crystal; system; functional; remark; result
aqueous-phase scission of the tantalum–oxygen bond in TaO(OH)2-OTaO(OH)2 (a molecular model for Ta2O5) by the HF2⁻ ion; with 2 extra explicit water molecules and 1 M etchant, route where the new group first attaches to the metal; LC-ωPBE-D3(BJ)/SMD//B3LYP-D4; "this method missed its lab check; the metal has fewer neighbors than in many solids, so may react far more easily than its film; the metal may hold too few waters; ωB97M-V's barriers on metals are below measured ones; forms with a further bridge, which can be much lower, were left out"; "Gibbs free energy barrier at 25 °C (largest rise from the reactants or any preceding minimum) 72.6 kJ mol⁻¹; log10(k_Eyring/s⁻¹) per bond at 25 °C with 1 mol/L etchant 0.1"
Si-Si cleavage by NH2O⁻(aq) in silicon modeled as the SiH3-SiH3 cluster; 3 additional explicit water molecules, 1 M etchant, associative mechanism; r2SCAN-D4/SMD//B3LYP-D4; this method missed its lab check; "Gibbs free energy barrier at 25 °C (largest rise from the reactants or any preceding minimum) 52.1 kJ mol⁻¹; log10(k_Eyring/s⁻¹) per bond at 25 °C with 1 mol/L etchant 3.7"
the aqueous cleavage of the Nb-O bond of NbO(OH)2-ONbO(OH)2 (a cluster model of Nb2O5) by HF2⁻; 3 further explicit waters, etchant at 1 mol/L, a path on which the metal first binds the new group; PBE0-D3(BJ)/SMD//B3LYP-D4; "this method missed its lab check; rough, as its top isn't a saddle; the metal has fewer neighbors than in many solids, so may react far more easily than its film; the metal may hold too few waters; ωB97M-V's barriers on metals are below measured ones; forms with a further bridge, which can be much lower, were left out"; "Gibbs free energy barrier at 25 °C (largest rise from the reactants or any preceding minimum) 45.7 kJ mol⁻¹; log10(k_Eyring/s⁻¹) per bond at 25 °C with 1 mol/L etchant 4.8"
aqueous-phase scission of the silicon–germanium bond in Si(GeH3)(OH)2-GeH3 (a molecular model for SiGe) by the HF2⁻ ion; 2 additional explicit water molecules, 1 M etchant, associative mechanism; PBE0-D3(BJ)/SMD//B3LYP-D4; "this method missed its lab check; ωB97M-V's barriers for Ge and SiGe are far above those from measured etch rates"; "Gibbs free energy barrier at 25 °C (largest rise from the reactants or any preceding minimum) 51.7 kJ mol⁻¹; log10(k_Eyring/s⁻¹) per bond at 25 °C with 1 mol/L etchant 3.7"
aqueous cleavage of the Ge-O bond of Ge(GeH3)2(OH)-OGeH3 (a cluster model of germanium's native oxide) by water; neat H₂O, direct path not via an adduct, 3 added explicit H₂O; LC-ωPBE-D3(BJ)/SMD//B3LYP-D4; this method missed its lab check; "Gibbs free energy barrier at 25 °C (largest rise from the reactants or any preceding minimum) 93.8 kJ mol⁻¹; log10 of the per-bond transition state theory rate in s⁻¹ at 25 °C in pure H2O -3.6"
the aqueous cleavage of the Si-Ge bond of SiH2(GeH3)-GeH3 (a cluster model of SiGe) by F⁻; 2 further explicit waters, etchant at 1 mol/L, associative path; DLPNO-CCSD(T)/CBS//B3LYP-D4 plus ωB97M-V/SMD solvation; "this method missed its lab check; ωB97M-V's barriers for Ge and SiGe are far above those from measured etch rates"; "Gibbs free energy barrier at 25 °C (largest rise from the reactants or any preceding minimum) 72.2 kJ mol⁻¹; log10(k_Eyring/s⁻¹) per bond at 25 °C with 1 mol/L etchant 0.1"
the aqueous cleavage of the Ge-Ge bond of GeH(GeH3)2-GeH3 (a cluster model of germanium) by acid hydrolysis with H3O⁺; 3 further explicit waters, etchant at 1 mol/L, dissociative path; LC-ωPBE-D3(BJ)/SMD//B3LYP-D4; "this method missed its lab check; ωB97M-V's barriers for Ge and SiGe are far above those from measured etch rates"; "Gibbs free energy barrier at 25 °C (largest rise from the reactants or any preceding minimum) 197.1 kJ mol⁻¹; log10(k_Eyring/s⁻¹) per bond at 25 °C with 1 mol/L etchant -21.7"
Si-Br cleavage in Si(SiH3)3-Br by F⁻ (halogen-etched Si cluster model, aqueous); no extra explicit H2O, [etchant] = 1 M, direct route, no adduct; ωB97M-V/C-PCM//B3LYP-D4; "this method missed its lab check; rough, as its top isn't a saddle; with so few waters the barrier may be far off"; "Gibbs free energy barrier at 25 °C (largest rise from the reactants or any preceding minimum) 20.0 kJ mol⁻¹; log10(k_Eyring/s⁻¹) per bond at 25 °C with 1 mol/L etchant 9.3"
water-induced Si–Ge bond scission in aqueous Si(OH)3-Ge(SiH3)3 (a molecular model of SiGe); 3 additional explicit water molecules, pure water, associative mechanism; r2SCAN-D4/SMD//B3LYP-D4; "this method missed its lab check; ωB97M-V's barriers for Ge and SiGe are far above those from measured etch rates"; "Gibbs free energy barrier at 25 °C (largest rise from the reactants or any preceding minimum) 55.1 kJ mol⁻¹; log10 of the per-bond transition state theory rate in s⁻¹ at 25 °C in pure H2O 3.1"
the aqueous cleavage of the Si-N bond of Si(NH2)3-NHBH2 (a cluster model of SiBN) by water (helped by H3PO4); 3 further explicit waters, etchant at 1 mol/L, an alternative to the lowest path found, associative path; PBE0-D3(BJ)/SMD//B3LYP-D4; "this method missed its lab check; ωB97M-V's Si-N barriers are far below those from measured etch rates"; Gibbs free energy barrier at 25 °C (largest rise from the reactants or any preceding minimum) 98.4 kJ mol⁻¹
aqueous cleavage of the Ge-O bond of Ge(GeH3)3-OH (a cluster model of germanium) by F⁻; 3 added explicit waters, c(etchant) = 1 mol/L, associative path instead of the lowest path located; PBE0-D3(BJ)/SMD//B3LYP-D4; "this method missed its lab check; rough, as a constrained structure stands in for a saddle"; Gibbs free energy barrier at 25 °C (largest rise from the reactants or any preceding minimum) 89.1 kJ mol⁻¹
the aqueous cleavage of the Ge-Ge bond of Ge(OH)2-Ge on an edge of a ten-atom cage cut from germanium and capped with H, as on a (100) face (a cluster model of germanium) by OH⁻; 3 further explicit waters, etchant at 1 mol/L, associative path; LC-ωPBE-D3(BJ)/SMD//B3LYP-D4; "this method missed its lab check; ωB97M-V's barriers for Ge and SiGe are far above those from measured etch rates"; "Gibbs free energy barrier at 25 °C (largest rise from the reactants or any preceding minimum) 89.0 kJ mol⁻¹; log10(k_Eyring/s⁻¹) per bond at 25 °C with 1 mol/L etchant -2.8"
water-induced Si–O bond scission in aqueous Si(OH)2F-OSiH3 (a molecular model of SiO2); no added explicit water, 1 mol L⁻¹ etchant, alternative associative mechanism to the lowest-lying path found; LC-ωPBE-D3(BJ)/SMD//B3LYP-D4; this method missed its lab check; Gibbs free energy barrier at 25 °C (largest rise from the reactants or any preceding minimum) 126.5 kJ mol⁻¹
the aqueous cleavage of the Hf-O bond of Hf(OH)3-OY(OH)2(H2O) (a cluster model of doped or mixed HfO2) by acid hydrolysis with H3O⁺; 3 further explicit waters, etchant at 1 mol/L, hydrolysis; ωB97M-V/C-PCM//B3LYP-D4; "this method missed its lab check; the metal has fewer neighbors than in many solids, so may react far more easily than its film; the metal may hold too few waters; ωB97M-V's barriers on metals are below measured ones; forms with a further bridge, which can be much lower, were left out"; "Gibbs free energy barrier at 25 °C (largest rise from the reactants or any preceding minimum) 48.1 kJ mol⁻¹; log10(k_Eyring/s⁻¹) per bond at 25 °C with 1 mol/L etchant 4.4"
water-induced rupture of the Ge–Ge bond in the model germanium cluster Ge(GeH3)2(OH)-GeH3 with the aid of NH3 in aqueous medium; 3 additional explicit water molecules, 1 M etchant, associative mechanism; ωB97M-V/C-PCM//B3LYP-D4; "this method missed its lab check; ωB97M-V's barriers for Ge and SiGe are far above those from measured etch rates"; "Gibbs free energy barrier at 25 °C (largest rise from the reactants or any preceding minimum) 119.2 kJ mol⁻¹; log10(k_Eyring/s⁻¹) per bond at 25 °C with 1 mol/L etchant -8.1"
the aqueous cleavage of the Ge-O bond of Ge(OH)3-OGe(OH)3 (a cluster model of GeO2) by water; 6 further explicit waters, in pure water, an alternative to the lowest path found, associative path; PBE0-D3(BJ)/SMD//B3LYP-D4; this method missed its lab check; Gibbs free energy barrier at 25 °C (largest rise from the reactants or any preceding minimum) 39.8 kJ mol⁻¹
Si-H bond scission in Si(OSiH3)2(SiH3)-H by water, helped by H3PO4, in aqueous solution (cluster model of native silicon oxide); 3 additional explicit water molecules, 1 M etchant, associative mechanism; ωB97M-V/SMD//B3LYP-D4; this method missed its lab check; "Gibbs free energy barrier at 25 °C (largest rise from the reactants or any preceding minimum) 103.0 kJ mol⁻¹; log10(k_Eyring/s⁻¹) per bond at 25 °C with 1 mol/L etchant -5.3; log k_2 (Eyring, per bond, k_2 in M⁻¹ s⁻¹, 25 °C, infinite dilution) -5.3"
oxidation of the Si–Ge bond in SiH(GeH3)(OH)-GeH3 (a cluster model of SiGe) by aqueous H2O2 in the presence of NH3; 3 additional explicit water molecules, 1 M preassociated etchant, stepwise oxidation; PBE0-D3(BJ)/SMD//B3LYP-D4; "this method missed its lab check; ωB97M-V's barriers for Ge and SiGe are far above those from measured etch rates"; "Gibbs free energy barrier at 25 °C (largest rise from the reactants or any preceding minimum) 38.3 kJ mol⁻¹; log10(k_Eyring/s⁻¹) per bond at 25 °C with 1 mol/L pre-associated etchant 6.1"
H3PO4-assisted hydrolysis of the Si-O bond of Si(CH2CH2CF3)(OH)2-OSiH3 in water (cluster model of a low-k film or silane monolayer); 3 additional explicit water molecules, 1 M etchant, associative mechanism; ωB97M-V/SMD//B3LYP-D4; this method missed its lab check; "Gibbs free energy barrier at 25 °C (largest rise from the reactants or any preceding minimum) 99.0 kJ mol⁻¹; log10(k_Eyring/s⁻¹) per bond at 25 °C with 1 mol/L etchant -4.6; log k_2 (Eyring, per bond, k_2 in M⁻¹ s⁻¹, 25 °C, infinite dilution) -4.6"
Si-Si oxidation in SiH2(OH)-SiH3 (Si cluster model) by aqueous H2O2 + HF; 3 additional explicit water molecules, 1 M preassociated etchant, stepwise oxidation; PBE0-D3(BJ)/SMD//B3LYP-D4; this method missed its lab check; "Gibbs free energy barrier at 25 °C (largest rise from the reactants or any preceding minimum) 83.8 kJ mol⁻¹; log10(k_Eyring/s⁻¹) per bond at 25 °C with 1 mol/L pre-associated etchant -1.9"
reaction of H3O⁺(aq) with the low-k SiOCH model cluster Si(CH3)(OH)2-OSiH3 that hydrolyzes the Si–O bond; 2 additional explicit water molecules, 1 M etchant, associative mechanism; DLPNO-CCSD(T)/CBS//B3LYP-D4 plus ωB97M-V/SMD solvation; "this method missed its lab check; probably too high, as the hydronium must stay beside the bond"; "Gibbs free energy barrier at 25 °C (largest rise from the reactants or any preceding minimum) 92.3 kJ mol⁻¹; log10(k_Eyring/s⁻¹) per bond at 25 °C with 1 mol/L etchant -3.4"
the aqueous cleavage of the Zn-O bond of Zn(OH)(H2O)2-OGa(OH)2(H2O) (a cluster model of an oxide of In, Ga, Zn or Sn, such as IGZO or ITO) by H2O2 (keeping its O-O bond); 3 further explicit waters, etchant at 1 mol/L, a path on which the metal first binds the new group; ωB97M-V/C-PCM//B3LYP-D4; "this method missed its lab check; the metal has fewer neighbors than in many solids, so may react far more easily than its film; the metal may hold too few waters; ωB97M-V's barriers on metals are below measured ones; forms with a further bridge, which can be much lower, were left out"; "Gibbs free energy barrier at 25 °C (largest rise from the reactants or any preceding minimum) 35.4 kJ mol⁻¹; log10(k_Eyring/s⁻¹) per bond at 25 °C with 1 mol/L etchant 6.6"
the aqueous cleavage of the Si-N bond of Si(NH2)2(OH)-N(SiH3)2 (a cluster model of silicon nitride) by water (helped by NH3); 3 further explicit waters, etchant at 1 mol/L, associative path; ωB97M-V/C-PCM//B3LYP-D4; "this method missed its lab check; probably overstates the barrier, as another protonated group would leave first; ωB97M-V's Si-N barriers are far below those from measured etch rates"; "effective activation Gibbs energy at 25 °C (maximum rise above the lowest preceding minimum, reactants and off-path minima included) 78.1 kJ mol⁻¹; log10(k_Eyring/s⁻¹) per bond at 25 °C with 1 mol/L etchant -0.9"
aqueous cleavage of the Ge-Ge bond of GeH-Ge at a corner of a ten-atom cage cut from germanium and capped with H, as on a (111) face (a cluster model of germanium) by F⁻; microsolvated by 3 additional H2O, c(etchant) = 1 mol/L, direct path without an adduct; LC-ωPBE-D3(BJ)/SMD//B3LYP-D4; "this method missed its lab check; ωB97M-V's barriers for Ge and SiGe are far above those from measured etch rates"; "Gibbs free energy barrier at 25 °C (largest rise from the reactants or any preceding minimum) 177.6 kJ mol⁻¹; log10(k_Eyring/s⁻¹) per bond at 25 °C with 1 mol/L etchant -18.3"
Si-Si bond cleavage in Si(OH)3-SiH(SiH3)2 (a cluster model of silicon) by F⁻ in aqueous solution; 3 additional explicit water molecules, 1 M etchant, associative mechanism; LC-ωPBE-D3(BJ)/SMD//B3LYP-D4; this method missed its lab check; "Gibbs free energy barrier at 25 °C (largest rise from the reactants or any preceding minimum) 51.3 kJ mol⁻¹; log10(k_Eyring/s⁻¹) per bond at 25 °C with 1 mol/L etchant 3.8"
H3PO4-induced splitting of Ge(OGeH3)2(OH)-OGeH3 (GeO2 model cluster) at its Ge–O bond under aqueous conditions; 3 additional explicit water molecules, 1 M etchant, associative mechanism; PBE0-D3(BJ)/SMD//B3LYP-D4; this method missed its lab check; "Gibbs free energy barrier at 25 °C (largest rise from the reactants or any preceding minimum) 38.8 kJ mol⁻¹; log10(k_Eyring/s⁻¹) per bond at 25 °C with 1 mol/L etchant 6.0"
the aqueous cleavage of the Si-O bond of Si(OH)3-OPO(OH)2 (a cluster model of phosphosilicate glass) by HF with HCl; 3 further explicit waters, etchant at 1 mol/L, its parts already together, an alternative to the lowest path found, associative path; ωB97M-V/C-PCM//B3LYP-D4; this method missed its lab check; Gibbs free energy barrier at 25 °C (largest rise from the reactants or any preceding minimum) 52.3 kJ mol⁻¹
the aqueous cleavage of the Ge-Ge bond of Ge(OGeH3)2(GeH3)-GeH3 (a cluster model of germanium under its native oxide) by water; 3 further explicit waters, in pure water, associative path; LC-ωPBE-D3(BJ)/SMD//B3LYP-D4; "this method missed its lab check; ωB97M-V's barriers for Ge and SiGe are far above those from measured etch rates"; "Gibbs free energy barrier at 25 °C (largest rise from the reactants or any preceding minimum) 150.2 kJ mol⁻¹; log10 of the per-bond transition state theory rate in s⁻¹ at 25 °C in pure H2O -13.5"
H3PO4-assisted hydrolysis of the Si–N bond in the silicon nitride cluster model Si(OH)3-NHSiF3 in aqueous solution; 3 added explicit waters, c(etchant) = 1 mol/L, associative path instead of the lowest path located; ωB97M-V/C-PCM//B3LYP-D4; "this method missed its lab check; ωB97M-V's Si-N barriers are far below those from measured etch rates"; Gibbs free energy barrier at 25 °C (largest rise from the reactants or any preceding minimum) 91.5 kJ mol⁻¹
Si–Si oxidation reaction between the HO2⁻ anion and the SiH(SiH3)2–SiH3 molecular cluster model of silicon in water; 6 extra explicit H2O, [etchant] = 1 M, multistep oxidation pathway; ωB97M-V/C-PCM//B3LYP-D4; this method missed its lab check; "Gibbs free energy barrier at 25 °C (largest rise from the reactants or any preceding minimum) 55.7 kJ mol⁻¹; log10(k_Eyring/s⁻¹) per bond at 25 °C with 1 mol/L etchant 3.0"
aqueous-phase hydrolysis of the Hf-O linkage by H3O⁺ in the Hf(OH)F2-OHf(OH)3 cluster representing HfO2; extra explicit H2O: 3, etchant: 1 mol/L, reaction type: hydrolysis; PBE0-D3(BJ)/SMD//B3LYP-D4; "this method missed its lab check; the metal has fewer neighbors than in many solids, so may react far more easily than its film; the metal may hold too few waters; ωB97M-V's barriers on metals are below measured ones; forms with a further bridge, which can be much lower, were left out"; "Gibbs free energy barrier at 25 °C (largest rise from the reactants or any preceding minimum) 62.8 kJ mol⁻¹; log10(k_Eyring/s⁻¹) per bond at 25 °C with 1 mol/L etchant 1.8"
the aqueous cleavage of the Si-N bond of Si(NH2)2(OH)-NH2 (a cluster model of silicon nitride) by HO2⁻ (keeping its O-O bond); 3 further explicit waters, etchant at 1 mol/L, associative path; PBE0-D3(BJ)/SMD//B3LYP-D4; "this method missed its lab check; ωB97M-V's Si-N barriers are far below those from measured etch rates"; "Gibbs free energy barrier at 25 °C (largest rise from the reactants or any preceding minimum) 42.6 kJ mol⁻¹; log10(k_Eyring/s⁻¹) per bond at 25 °C with 1 mol/L etchant 5.3"